formula & space group & case & functional & remark & result \\
\hline
Co2Ni2InSb & P-6m2 & - & r2SCAN & not the ground state; doubtful & lowest optical phonon at the zone centre (negative if imaginary) 54.68 cm⁻¹ \\
CdHgSeTe & R3m & (11-20) surface, 4.5 Å film & PBEsol & - & electron affinity 3.86 eV \\